First-principles data

Task: estimate the AM05 result for neutral V_Ca in CaMgO4 (#14) (24-atom cell).
Answer: total spin moment per cell 1.916 Bohr magnetons and maximum local spin moment 0.242 Bohr magnetons

Task: estimate the PBEsol result for B_Ge (site 1 of 2) in ordered Si0.25Ge0.75O2 (#71) (16.7% B) (remark: doubtful: the moment doesn't fit the electron count, so bands are partly filled on this k-mesh).
Answer: total spin moment per cell 0.782 Bohr magnetons and maximum local spin moment 0.197 Bohr magnetons